Simulation summary

Ti4CN3(110) slab (P4/mmm, No. 123), 4.3 Å film / DFT (LDA) (remark: doubtful: it includes the strain energy of another functional's geometry) / specific surface energy: 2.03 J/m2
Bi3SbS3Te3(010) slab (Cm, No. 8), 4.2 Å film / DFT-PBEsol / specific surface energy: 0.25 J/m2
Y2Sc2InN5(110) slab (I4/mmm, No. 139), 4.8 Å film / DFT (LDA) (remark: doubtful: it includes the strain energy of another functional's geometry) / specific surface energy: 1.22 J/m2
BaAu2PbO4(010) slab (C2/m, No. 12), 9.5 Å film / PW91 (remark: doubtful: it includes the strain energy of another functional's geometry) / specific surface energy: 0.44 J/m2
PtNiCu2(110) slab (Pmm2, No. 25), 6.3 Å film / EAM (force field) / specific surface energy: 2.11 J/m2
NaCl-type LaTe(001) slab, 9.7 Å film / DFT (LDA) (remark: doubtful: it includes the strain energy of another functional's geometry) / specific surface energy: 0.55 J/m2
Sr2MgB2O6 (C2/m), (100) surface, 4.0 Å film / MACE-MPA-0+D3(BJ) (machine-learned potential) / specific surface energy: 1.31 J/m2
β-TaNO(001) slab (P2_1/c, No. 14), 10.1 Å film / LAK (remark: doubtful: it includes the strain energy of another functional's geometry) / specific surface energy: 1.58 J/m2
rock-salt SrO (Fm-3m), (110) surface, 5.4 Å film / PET-MAD-S 1.6+D3(BJ) (machine-learned potential) / specific surface energy: 1.67 J/m2
Cu2GaAl2(11-20) slab (P3m1, No. 156), 6.2 Å film / PET-OMat-S (machine-learned potential) / specific surface energy: 0.91 J/m2
TiWAl6 (C2/m), (010) surface, 5.7 Å film / EAM (force field) / specific surface energy: 1.05 J/m2
alpha-quartz SiO2(0001) slab (P3_121, No. 152), 5.5 Å film / DFT-PBE (remark: doubtful: it includes the strain energy of another functional's geometry) / specific surface energy: 2.19 J/m2; vs experimental value: SiO2 (quartz, P3121): mean surface energy 0.78 J/m² (powder)